## Pt at a Σ17(530)[001] STGB of bcc Mo, one solute atom per 0.87 nm²
RPBE results
remark: the same calculation in r2SCAN missed its lab check
segregation energy from a substitutional site in bulk Mo (negative if bound) (most stable site): -1.27 eV